DFT results

Compound	Space group	experiment	Method	Result
monoclinic Ga<sub>2</sub>S<sub>3</sub>	-	Ga2S3 (γ, F-43m): electronic permittivity = 5.8 (298 K, infrared reflectivity)	DFT (r2SCAN)	electronic permittivity 5.47; lowest optical vibration at Γ 74 cm⁻¹; highest vibration at Γ, with the longitudinal shift 432 cm⁻¹; mean frequency of the polar vibrations 138 cm⁻¹
BeLiSb	P6<sub>3</sub>mc	-	DFT (r2SCAN)	electronic permittivity 11.72; lowest optical vibration at Γ 96 cm⁻¹; highest vibration at Γ, with the longitudinal shift 460 cm⁻¹; mean frequency of the polar vibrations 257 cm⁻¹
B<sub>2</sub>BaO<sub>6</sub>Ti	Pmn2<sub>1</sub>	-	DFT (r2SCAN)	electronic permittivity 3.37; lowest optical vibration at Γ -20 cm⁻¹; highest vibration at Γ, with the longitudinal shift 1522 cm⁻¹; ions' part of the static permittivity 8.3
RbCdScTe3	Cmcm	-	DFT (r2SCAN)	electronic permittivity 6.94; lowest optical vibration 35 cm⁻¹; highest vibration at Γ, with the longitudinal shift 227 cm⁻¹; largest principal refractive index 2.85; largest principal Born charge of Sc 5.01 e